DFT results

Crystal	Symmetry	experimental value	Functional	Result
Y2CuAl	Amm2	-	r²SCAN	formation energy per atom -0.31 eV atom⁻¹
IrNaS<sub>2</sub>	P-3m1, no. 164	-	r²SCAN	formation energy per atom -0.86 eV atom⁻¹
La16AgIn15O48	P-1	-	r2SCANh	calculated E<sub>gap</sub> 1.47 eV
P4S10	P-1	density 2.09 g/cm³ (290 K)	r2SCAN+D4	volumetric mass density 2.08 g cm⁻³; decomposition energy (negative if stable) -8 meV per atom